compound	space group	system	functional	result
rhombohedral Ba2Mg(BO3)2(01-15) slab	R-3m, #166	terminated by O over 2 O, from the bulk band edges	HSE06	CBM depth below vacuum -0.73 eV
NaNb2PS10	C2/c	-	HSE06	computed single-layer band gap 2.58 eV
Ga0.5In0.5Se	P6_3/mmc, #194	substitutionally disordered alloy	r2SCAN+rVV10	volume 27.1 Å³/atom
monoclinic AgMgNiF6(010) slab	C2/c, #15	terminated by Mg over 2 F and NiF2, from the bulk band edges	r2SCAN+U	CBM depth below vacuum 6.33 eV
GaN	-	(O_N + C_Ga) complex	HSE06	complex binding energy for Fermi energy at the valence band edge (> 0 is attractive) 0.49 eV; complex binding energy for Fermi energy at mid-gap (> 0 is attractive) 0.65 eV; complex binding energy for Fermi energy at the conduction band edge (> 0 is attractive) 1.32 eV; complex binding energy for neutral pair from neutral constituents (> 0 is attractive) 1.32 eV
Y0.375Ca0.625VO3	Pnma, #62	substitutionally disordered alloy	HSE06	computed bandgap 1.36 eV
orthorhombic Sr3Ag2Zn9	Immm, #71	Ag–Zn exchange defect, charge: 0	r²SCAN	formation energy of a close antisite pair 0.03 eV
rhombohedral CaGa2As2(10-14) slab	R-3m, #166	terminated by Ga over CaAs2	r²SCAN	isotropic part of the surface stress tensor (positive for tension) 0.4 N/m